Calculated properties

O4 Ti1 Zr1 in C2/m, +0.8% [010] uniaxial strain by PBEsol => cell parameter a 12.67 angstrom, b-axis lattice constant 3.898 angstrom, c-axis length 6.760 angstrom, crystal density 4.223 g/cc, average nearest-neighbor distance 1.911 angstrom, minimum first-shell distance around O 1.758 angstrom [lab value: unstrained O4 Ti1 Zr1 (orthorhombic, Pbcn): density = 5.15 g/cm³ (theoretical density from unit cell)]
Nb1 O4 Y1 in P-4m2 by PBEsol => cell parameter a 3.555 angstrom, c-axis length 5.346 angstrom, crystal density 6.041 g/cc, average nearest-neighbor distance 2.088 angstrom, smallest separation between any niobium atom and another atom 2.013 angstrom [lab value: Nb1 O4 Y1 (C2/c): density = 5.52 g/cm³]